DFT results

With DFT-PBEsol, we obtain for RhCu$_{2}$In in I$\bar{4}$m2 a near-Fermi-level density of states (DOS, window half-width ≈ 0.2 eV) of 0.345 states/eV per atom, an average Fermi velocity of 7.391 10⁵ m/s, a Voigt–Reuss–Hill shear modulus of 48.09 GPa, an isotropic Young's modulus in the Voigt–Reuss–Hill (VRH) scheme of 131.5 GPa, a single-crystal elastic constant C11 of 196.5 GPa and a single-crystal elastic constant C12 of 142.3 GPa.

With DFT-r2SCAN, we obtain for the (010) surface of Nb4Ni in Fmmm (6.4 Å film) a near-Fermi-level density of states (DOS, window half-width ≈ 0.2 eV) of 1.143 states/eV per atom.

With DFT-r2SCAN, we obtain for a Heusler TiPd$_{2}$Al(110) slab (6.6 Å film) (remark: doubtful) a near-Fermi-level density of states (DOS, window half-width ≈ 0.2 eV) of 0.550 states/eV per atom.

Calculations on the (010) surface of Pt6Ni5Si in Cmmm (11.5 Å film) with DFT-r2SCAN yield a near-Fermi-level density of states (DOS, window half-width ≈ 0.2 eV) of 0.962 states/eV per atom, a spin polarization P close to the Fermi level of -61.11 % and a maximum local spin moment of 1.081 Bohr magnetons.